First-principles data

Sc₈BiSb₅ in I4̄ by MS2 → DOS within ~0.4 eV of EF 0.941 states/eV per atom
Fr₂SnI₄, (100) film, about 12 Å thick (on the ordered crystal's own axes) by HSE06 hybrid DFT → ionisation energy 4.9 eV
alpha-AgGaO₂ in R3̄m, antimony dopant on a gallium site (Sb_Ga), 1 in 7 by DFT (PBEsol) (remark: doubtful: two programs disagree under PBEsol) → ΔE_sub 2.9 eV
K₂LiRhF₆ in Fm3̄m by DFT-LDA → mean atomic volume 12 Å³ per atom
PdAu₂Zn₂ in R3̄m by PET-OMat-S (machine-learned potential) → ΔHf -0.3 eV atom⁻¹
MoSeTe, arsenic dopant on a tellurium site (As_Te) in a sheet, 1 in 12 by r2SCAN+D3(BJ) → calculated largest spacing between adjacent energy levels near the Fermi level 1.286 eV, calculated energy separation between the highest filled and lowest empty states 0.000 eV
Rb₂ThPbS₄ in P2/m by HSE06 hybrid DFT → a 7.439 Å, b lattice parameter 4.265 Å, cell parameter along the c axis 8.008 Å
Mg₂Cd₃STe₄(100) surface in Imm2, 9.0 Å film by HSE06 hybrid DFT → electron affinity 3.4 eV
LaPdGeN(100) surface in P4/nmm, 7.9 Å film by HSE06 hybrid DFT (remark: doubtful: it includes the strain energy of another functional's geometry) → surface energy γ 1.0 J/m²
ZrWMoS6 in Cm, sheet, 1 layer by DFT-LDA → calculated minimum direct band gap 0.517 eV
Sc4RuCu2Ga in R-3m by HSE06 hybrid DFT → DOS within ~0.4 eV of EF 0.454 states/eV per atom
Pd₂Sb in Cc by r2SCAN meta-GGA → a 3.445 Å, b lattice parameter 17.57 Å, cell parameter along the c axis 6.973 Å